Boltzmann equation in PET-MAD, on a structure that the potential relaxed and DFT didn't predicts that Cs2Te3 (space group Cmc21) (temperature: 200) has a mean lattice thermal conductivity at 200 K by the Boltzmann equation in a learned potential of 0.44 W/(m K), a lattice thermal conductivity in its best direction at 200 K by the Boltzmann equation in a learned potential of 0.51 W/(m K), a lattice thermal conductivity in its worst direction at 200 K by the Boltzmann equation in a learned potential of 0.39 W/(m K), a ratio of the best direction's lattice thermal conductivity to the worst's at 200 K by the Boltzmann equation in a learned potential of 1.32, a mean lattice thermal conductivity with one isotope of each element at 200 K by the Boltzmann equation in a learned potential of 0.44 W/(m K) and a mean width of the phonons, as a share of their frequency, at 200 K by the Boltzmann equation in a learned potential of 3.3 %.